isolated Au adatom on Cu(110) under 3% biaxial tensile strain | r2SCAN+rVV10 | distance to the nearest Cu atom (at the easiest hop's saddle) 2.45 Å | height above the clean surface's outermost atom (at the easiest hop's saddle) 1.27 Å | Bader charge (at the easiest hop's saddle) -0.40 e | magnitude of its Hirshfeld spin moment (at the easiest hop's saddle) 0.00 μB